Calculated properties

a-InGaZnO4 (cooling rate 270 K/ps), O atom (bonded to 1 In and 2 Ga; 3.23 Å from the defect) at an O vacancy (charge 0; the missing O was bonded to 1 Ga and 2 Zn; nearest metals Ga at 1.5 Å, Zn at 1.7 Å, Zn at 1.9 Å, Ga at 2.7 Å and Ga at 2.7 Å) by r2SCAN (remark: not checked against measurements; a learned potential made the glass; includes a lasting rearrangement of the glass; with the core hole its sign may differ) -> initial-state ΔBE(O 1s) vs. the O mean in the defect-free film -0.04 eV, initial-state O 1s core-level binding energy shift relative to the same atom in the defect-free structure 0.21 eV